formula	case	functional	length of the new Ge-N bond in the product [Å]
germanium (100)-(2×1) surface, dimer dangling bonds each saturated by one H	reaction Ge-H* + SiH3(NiPr2) → Ge-NiPr2* + SiH4 (ligand's swap with surface hydrogen), 1.28 nm² cell	r2SCAN+rVV10	1.88